Computed values

When TiAg2Al (space group Fm-3m) (on the lattice of TiCu2Al) is calculated with HSE06, the computed E$_{gap}$ is 0.00 eV.

When TaRh$_4$Al$_5$ (space group No. 123) is calculated with PET-OMAD-S (machine-learned potential), the atomic volume is 13.7 Å³ per atom.

We ran r2SCAN on ordered ZnSn$_{0.75}$Si$_{0.25}$P$_2$ (space group No. 5) and found that its average electron effective mass is 0.37 m₀.

We ran PBEsol on FeNi$_3$ (space group No. 139) and found that its D(E) averaged from about 0.2 eV below to about 0.2 eV above E$_F$ is 1.000 states/eV per atom, its mean Fermi speed is 2.386 10⁵ m/s, its spin polarization near the Fermi level is -66.36 %, its highest spin magnetic moment among all atomic sites is 2.744 μB, its magnetocrystalline anisotropy energy (MAE, easy axis positive) is -0.063 meV/atom and its uniaxial magnetocrystalline anisotropy constant K$_u$ (positive for easy axis) is -0.952 MJ/m³. In the lab, Fe0.25Ni0.75 (Pm-3m) shows an ordered moment of 3.1 μB (single crystal, for Fe, 300 K, atomically ordered, neutron scattering). In the lab, FeNi3 (Pm-3m) shows a magnetic anisotropy constant of -0.0025 MJ/m³ (K1, atomically ordered).

When NiBr2 (space group Pa-3) is calculated with LDA (remark: not the ground state; doubtful), the B$_0$ is 96 GPa. When NiBr2 (R-3m) is measured, the bulk modulus is 26.8 GPa.

We ran r2SCAN on HfMgTi$_2$Sb$_2$ (space group No. 107) (remark: doubtful: the average over energy may be far from the value at the Fermi level itself, and can even change the other way) and found that its D(E) averaged from about 0.2 eV below to about 0.2 eV above E$_F$ is 0.810 states/eV per atom.

We ran r2SCAN on cubic InN and found that its crystallographic density D$_x$ is 6.828 g/cm³, its average nearest-neighbour interatomic distance is 2.167 angstrom, its unit-cell parameter a is 5.004 angstrom and its shortest interatomic distance involving In is 2.167 angstrom. Experimentally, it has a density of 6.97 g/cm³ (cubic, X-ray) and a = 4.97 Å (zincblende).

When Pt$_2$Si (space group No. 189) (+2.25% [1-100]/[0001] shear strain) is calculated with r2SCAN, the computed E$_{gap}$ is 0.00 eV.